DFT results

## CuPdNiIn (space group F-43m)
r2SCAN+rVV10 results
electronic density of states near the Fermi level (within about 0.2 eV): 0.521 states/eV per atom
average Fermi velocity: 6.153 10⁵ m/s

## ordered TiSi0.5Ge0.5 (space group C2/m), -2.4% isotropic strain within the (010) plane
DFT-PBEsol results
average volume per atom: 14.5 Å³ per atom

## MgZn4O5 (space group C2/m), -1.5% biaxial strain in the (001) plane, other dimensions held
DFT-r2SCAN results
me*: 0.26 mₑ

## cubic antiperovskite Ca3SnO, +0.75% isotropic strain within the (001) plane
MACE-MPA-0+D3(BJ) (machine-learned potential) results
remark: without LO-TO splitting
highest Γ-point phonon frequency: 296 1/cm

## Hf2N2S (space group P63/mmc)
PET-MAD-S 1.6 (machine-learned potential) results
elastic modulus C44: 57.85 GPa
isotropic Poisson ratio (VRH): 0.337
polycrystalline longitudinal sound velocity: 5.076 km s⁻¹
polycrystalline transverse sound velocity: 2.519 km s⁻¹
Debye temperature from elastic constants: 347.7 K

## HfZrSiGeO8 (space group I-4m2), +3.6% biaxial strain in the (001) plane
PBE+rVV10L results
me*: 2.32 mₑ

## TaRuN2 (space group P-6)
MACE-MPA-0 (machine-learned potential) results
remark: without LO-TO splitting
highest Γ-point phonon frequency: 468 1/cm

## YbZrS2F2 (space group P4mm)
DFT-PBEsol results
average volume per atom: 14.3 Å³ per atom